Simulation summary

[rev-vdW-DF2//r²SCAN+rVV10] pristine W(110), reaction ZrCp(NMe2)3 → Zr(C5H5)(NMe2)2* + NMe2* (ZrCp(NMe2)3 = (cyclopentadienyl)tris(dimethylamido)zirconium) at a full inhibitor layer of (dimethylamino)trimethylsilane (bound by SiMe3(NMe2) → SiC5H14N* + ½ H2; 2.0 per nm²), surface cell area 1.48 nm² (remark: not checked against measurements; an unconfirmed saddle; the inhibitors move aside, over an unknown barrier): transition-state energy (relative to the separated reactants) = 2.22 eV, activation barrier (from the adsorbed state) = 2.89 eV, shift of the transition-state energy by the inhibitor (inhibited less uninhibited surface, each at its best site) = 4.89 eV
[HSE06-D3(BJ)//r²SCAN+rVV10] non-crystalline HfO2 with 6.7 surface OH groups per square nanometer, reaction O-H* + HfCl4 → O-HfCl3* + HCl at a full inhibitor layer of dichlorodimethylsilane (bound by SiMe2Cl2 + H* → SiC2H6Cl* + HCl; 3.3 per nm²), less one molecule per cell,, surface cell area 1.19 nm² (remark: not checked against measurements; one patch of a glass that a learned potential made): transition-state energy (relative to the separated reactants) = -0.15 eV, activation barrier (from the adsorbed state) = 1.18 eV, shift of the transition-state energy by the inhibitor (inhibited less uninhibited surface, each at its best site) = 1.62 eV, reaction energy (from the separated reactants to the adsorbed products) = -0.47 eV, reaction energy (from the separated reactants to the separated products) = -0.38 eV
[rev-vdW-DF2//r²SCAN+rVV10] clean TiN(100), reaction RuO4 → RuO3* + O* at a full inhibitor layer of 1-hexyne (bound by BuCCH → C6H9* + ½ H2; 5.6 per nm²), less one molecule per cell,, surface cell area 1.78 nm² (remark: not checked against measurements; a surface atom is drawn up, over an unknown barrier; its electronic state is in doubt; the inhibitors move aside, over an unknown barrier; the top may be a constrained point on the way into the layer; the top of the way in, as none of the reaction's own was located): transition-state energy (relative to the separated reactants) = -0.47 eV, shift of the transition-state energy by the inhibitor (inhibited less uninhibited surface, each at its best site) = 5.15 eV
[rev-vdW-DF2//r²SCAN+rVV10] pristine Ru(0001), reaction [C4H9S]* + SiH(NMe2)3 → NMe2* + [C4H9S]SiH(NMe2)2 (SiH(NMe2)3 = tris(dimethylamino)silane) at a full inhibitor layer of butanethiol (bound by BuSH → C4H9S* + ½ H2; 5.7 per nm²), surface cell area 1.57 nm² (remark: not checked against measurements; from a constrained structure, not a true saddle): transition-state energy (relative to the separated reactants) = 6.13 eV, activation barrier (from the adsorbed state) = 6.59 eV
[rev-vdW-DF2//r²SCAN+rVV10] bare Cu(111), reaction [C2H3O2]* + CoCp(CO)2 → [C2H3O2]Co(C5H5)(CO)* + CO (CoCp(CO)2 = dicarbonyl(cyclopentadienyl)cobalt) at a full inhibitor layer of acetic acid (bound by AcOH → C2H3O2* + ½ H2; 6.7 per nm²), less one molecule per cell,, 1.48 nm² cell (remark: not checked against measurements; its electronic state is in doubt): transition-state energy (relative to the separated reactants) = 1.39 eV, activation barrier (from the adsorbed state) = 1.93 eV
[rev-vdW-DF2//r²SCAN+rVV10] alpha-cristobalite SiO2(101) with 4.9 surface hydroxyls per nm² present as single silanols, reaction O-H* + Ru(tmm)(CO)3 → O-Ru(CO)3(tmm·H)* (Ru(tmm)(CO)3 = tricarbonyl(trimethylenemethane)ruthenium) at a full inhibitor layer of (dimethylamino)trimethylsilane (bound by SiMe3(NMe2) + H* → SiC3H9* + C2H7N; 2.5 per nm²), less one molecule per cell,, surface cell area 1.63 nm² (remark: not checked against measurements): transition-state energy (relative to the separated reactants) = 0.57 eV, activation barrier (from the adsorbed state) = 1.20 eV, shift of the transition-state energy by the inhibitor (inhibited less uninhibited surface, each at its best site) = -0.03 eV, reaction energy (from the separated reactants to the adsorbed products) = -0.43 eV